Simulation summary

pre-reactive complex for gas-phase ligand exchange between TiHBr3 and BH3 to form TiH2Br2 and BH2Br, total electron spin 0 | ωB97X-D3(BJ) | Mayer bond order (MBO) of the additional H–B bond linking the reactants: 0.66 | Hirshfeld charge of the first reactant fragment: 0.09 e
the reactant complex of the gas-phase ligand exchange WH2(O)F2 + BH3 → WH3(O)F + BH2F, singlet | ωB97X-D3(BJ) | Mayer bond order (MBO) of the additional H–B bond linking the reactants: 0.71 | Hirshfeld charge of the first reactant fragment: 0.09 e